At the r2SCAN + T-matrix and Boltzmann transport level, the point defect B<sub>Ge</sub> in germanium-I (1E20 defects/cc, defect charge -1, free-carrier scattering off) (remark: this method missed its lab check on dopants that give free carriers) shows an average defect scattering rate of 0.5 THz phonons from mass contrast alone of 0.0077 ns⁻¹, an average defect scattering rate of 1 THz phonons from mass contrast alone of 0.12 ns⁻¹, an average defect scattering rate of 1.5 THz phonons from mass contrast alone of 0.70 ns⁻¹, an average defect scattering rate of 2 THz phonons from mass contrast alone of 4.1 ns⁻¹, an average defect scattering rate of 3 THz phonons from mass contrast alone of 27 ns⁻¹ and an average defect scattering rate of 4 THz phonons from mass contrast alone of 40 ns⁻¹.